DFT results

We ran r2SCAN+rVV10 on the (210) face of InBF₄ (Pnma, no. 62) and found that its E_surf is 0.17 J/m^2. We ran HSE06 on ZnSn(BO₃)₂ (R3̄, no. 148) and found that its computed band gap is 5.14 eV.